Mn$_2$Co$_2$RhIrAl$_2$ (P-4m2, No. 115) | r2SCAN meta-GGA | interband ε$_2$ at 0.5 eV 63 | interband ε$_2$ at 0.75 eV 33 | interband ε$_2$ at 1 eV 19 | interband ε$_2$ at 1.25 eV 21 | interband ε$_2$ at 1.5 eV 18 | interband ε$_2$ at 2 eV 18
C$_{34}$H$_{26}$ (P-1, No. 2) | r2SCAN+rVV10 | conduction-band effective mass 3.30 m_0